Calculations on cleavage along a (0001) plane decorated with C interstitials in Ru (space group No. 194) (3.95 C atoms/nm² (1 per 4 primitive surface cells), charge-neutral supercell, cleaved between atomic layers 2.13 Å apart, C on the relaxed cleavage surface) with r²SCAN yield a Bader charge on C of -0.63 e, a minimum C-Ru distance of 1.922 Å and a C height above the topmost host atom of 1.00 Å.
With r2SCAN on r2SCAN+rVV10 geometries, we obtain for a C atom (in a molecule with no bond to the surface; bonded to 2 O and C) of intact adsorbed acetic acid on trimethylsilylated α-cristobalite SiO2(101) (2.4 OSiMe3/nm², 2.4 OH/nm²) (0.61 nm⁻² coverage) (remark: one of several forms of this termination; at best metastable, as a reacted form is lower) a ground-state Bader charge of C of 1.62 e.
Calculations on a C atom (in C2H5; bonded to 2 H and C, and to Ir of the surface; one of 2 alike) of the adsorbed product of the step ZnEt* → Zn* + Et* (earlier: ZnEt2 dissociates at its bond to Et) on bare Ir(111) (coverage 0.98 per nm²) with r2SCAN on r2SCAN+rVV10 geometries (remark: the product may have lower forms) yield a ground-state Bader charge of C of -0.13 e, a C Bader charge (core-hole state, incl. hole charge) of -1.06 e, a number of electrons gained by the adsorbate on core-hole formation from Bader analysis, which overestimates the charge transfer of 0.79 and a full span of initial-state C 1s XPS shifts within the set of like atoms (highest − lowest) of 0.13 eV.
Calculations on a C atom (bonded to 3 H and C) of intact adsorbed EtSH on clean β-Si3N4(0001) surface (0.67 nm⁻² coverage) with r2SCAN on r2SCAN+rVV10 geometries (remark: the surface is metastable, as it has a lower form; at best metastable, as a reacted form is lower) yield a ground-state Bader charge of C of 0.01 e, a C Bader charge (core-hole state, incl. hole charge) of -1.11 e and a number of electrons gained by the adsorbate on core-hole formation from Bader analysis, which overestimates the charge transfer of 0.14.
Calculations on a defect pair of a vacant C site and a Si antisite on the C site in 4H-SiC (4H polytype, charge +2, on the C site with 4 Si at 1.89 Å, atom: C with 4 Si at 1.81 to 1.94 Å, 3.1 Å from the defect) with r²SCAN (remark: leaves out electrons in basins with no nucleus) yield a ground-state Bader charge of C of -2.71 e and a change in C Bader charge relative to the perfect crystal of 0.02 e.
Calculations on a C atom (in C4H11HfN2; bonded to 3 H and N; one of 3 alike) of the adsorbed product of the step O-Hf(NMe2)3* → O-Hf(NMe2)(NMeCH2)* + HNMe2 (earlier: Hf(NMe2)4 binds at O-H and loses NMe2 as HNMe2) on monoclinic HfO2(-111) hydroxylated to 2.3 bridged and 2.3 terminal OH groups/nm² (0.76 nm⁻² coverage) with r2SCAN on r2SCAN+rVV10 geometries (remark: the product may have lower forms) yield a ground-state Bader charge of C of 0.26 e, a C Bader charge (core-hole state, incl. hole charge) of -0.80 e, a number of electrons gained by the adsorbate on core-hole formation from Bader analysis, which overestimates the charge transfer of 0.16 and a full span of initial-state C 1s XPS shifts within the set of like atoms (highest − lowest) of 0.14 eV.
With r2SCAN on r2SCAN+rVV10 geometries, we obtain for a C atom (in a molecule with no bond to the surface; bonded to 2 O and C) of intact adsorbed acetic acid on Si(100)-(2×1) with every dimer capped by one OH and one H, the OH groups aligned on one side of the row (0.85 nm⁻² coverage) (remark: at best metastable, as a reacted form is lower; less sure, as electrons probably drifted into a level that the hole pulls down; a charge-transfer final state, so the main line may lie higher) a C Bader charge (core-hole state, incl. hole charge) of 0.40 e and a number of electrons gained by the adsorbate on core-hole formation from Bader analysis, which overestimates the charge transfer of 0.48.
Calculations on a C atom (bonded to 3 H and C) of intact adsorbed EtCOOH on Mo(110), with half a layer of O in threefold hollows (2×1) (coverage 0.89 per nm²) with r2SCAN on r2SCAN+rVV10 geometries yield a ground-state Bader charge of C of 0.01 e, a C Bader charge (core-hole state, incl. hole charge) of -1.08 e and a number of electrons gained by the adsorbate on core-hole formation from Bader analysis, which overestimates the charge transfer of 0.43.